First-principles data

cesium mercury thallium telluride CsHg2TlTe4 (I222, No. 23); GGA-PBEsol; bulk modulus: 13 GPa
intermetallic ZrNbCu2Sn4 (Cm, No. 8); GGA-PBEsol; volume: 18.9 Å³ per atom
lanthanum platinum lead silicide LaPtPb2Si (I4mm, No. 107), uniaxially strained by +1.2% along [110]; HSE12; calculated band gap: 0.00 eV
Ta2Mn3Al (Cmmm); GGA-PBEsol; volume: 13.4 Å³ per atom
C6H22F4N2Sn (P-1, No. 2); PET-MAD-S 1.6+D3(BJ) (machine-learned potential) (remark: without LO-TO splitting); highest zone-center phonon: 3168 cm⁻¹
gold indium antimonide Au4In3Sb3 (P3m1, No. 156), +2% (0001) biaxial strain; r²SCAN+D3(BJ); density of states within about 0.2 eV of the Fermi level: 0.358 states/eV per atom
C4H8N2O2Se (P-1, No. 2); HSE06+D3; calculated smallest direct gap: 3.512 eV; hole mass (harmonic mean over directions): 3.868 m_e
intermetallic CoCu3In2 (Cm, No. 8); GGA-PBEsol; density of states within about 0.4 eV of the Fermi level: 0.627 states/eV per atom; spin polarisation near the Fermi level: -40.24 %; largest spin moment on one atom: 1.055 μB
SrCd5Bi4 (P-3m1); r2SCAN meta-GGA; volume: 31.1 Å³ per atom
C6H12Se2 (P-1, No. 2), at 2 gigapascals; TASK; calculated smallest direct gap: 2.302 eV
InMnGaBr6 (P312); DFT-LDA; volume: 28.7 Å³ per atom
intermetallic HfW2 (P6_3/mmc, No. 194); GGA-PBEsol; calculated band gap: 0.00 eV